intermetallic CoNi$_3$Al$_4$ (space group #166) (-1.5% isotropic strain within the (0001) plane) was studied in EAM (force field), where its cell volume per atom equals 11.2 A^3/atom.